formula; system; theory; remark; result
near-interfacial H_i defect in the SiO2-on-Si(001) structure (model #2); Δz = 0.1 Å into Si from interface 2, 2 Si bonded in the +1 state, 1 Si in the -1 state; DFT (r2SCAN); "one site in one model; includes a wider rearrangement of the stack; its depth differs with its charge; the same calculation in HSE06 missed its lab check"; effective correlation energy U_eff at charge state 0 0.23 eV
clean MgO(100) surface; "surface Mg atom (bonded to 5 O, and to O of the adsorbate; 0.1 Å above the adsorbate-free surface's top heavy atom; one of 2 alike) beside adsorbed atomic O, adsorbate coverage of 0.71 per nm²"; PBEsol ΔSCF on r2SCAN+rVV10 geometries; its calibration, in a metal, may not carry over; magnesium 2p3/2 ionisation energy referred to the adsorbate-free surface's vacuum level after calibration against a single measured line 53.82 eV